According to DFT-PBEsol, a (100) slab of monoclinic Co₄Ni [C2/m, No. 12] (10.6 Å film) has a magnetization M of 1.47 μB/atom.
According to DFT (r2SCAN), the neutral point defect Rbᵢ in triclinic F₆Rb₃Rh [P1̄, No. 2] (30-atom cell) has a maximum host-atom displacement of 1.499 Å.
At the DFT (r2SCAN) level, the point defect Si(O) in 2H-CuO₂Sc (1 in 16) shows a substitution energy E_sub of 7.59 eV.
At the BEEF-vdW level, a (010) slab of monoclinic HfN₆Sc₅ [C2/m, No. 12] (9.5 Å film) shows a vacuum work function of 2.80 eV.